Compound, System, Theory, Remark, ¹⁷O quadrupole coupling C_Q (eQV_zz/h) [MHz]
a-InGaZnO (In:Ga:Zn = 1:2:1), "O atom (bonded to 3 Ga; 2.56 Å from the defect) at interstitial H (charge +1; as a hydroxyl; nearest metals In at 2.7 Å, Ga at 2.9 Å, In at 2.9 Å, Ga at 3.2 Å and Ga at 3.3 Å)", HSE06 on r²SCAN geometries, such values missed their lab check; a learned potential made the glass; includes a lasting rearrangement of the glass, 5.61
a-InGaZnO4 obtained at a quenching rate of 3 K ps⁻¹, "O atom (bonded to 2 In and 1 Zn at 1.90 to 2.13 Å), no defects, quench #1", r²SCAN with semicore states, such values missed their lab check; a learned potential made the glass, 6.13
amorphous indium-zinc oxide (1:3 In:Zn), "O atom (bonded to 1 In and 3 Zn; 3.16 Å from the defect) at an O vacancy (charge 0; the missing O was bonded to 1 In and 3 Zn; nearest metals Zn at 1.4 Å, Zn at 1.8 Å, In at 2.0 Å, Zn at 2.5 Å and Zn at 3.1 Å)", HSE06 on r²SCAN geometries, such values missed their lab check; a learned potential made the glass; the structure isn't a minimum in HSE06, 2.86
amorphous indium-gallium oxide (2:1 In:Ga), "O atom (bonded to 3 In at 2.07 to 2.21 Å), no defects, quench #1", LAK on r²SCAN geometries, such values missed their lab check; a learned potential made the glass, 3.64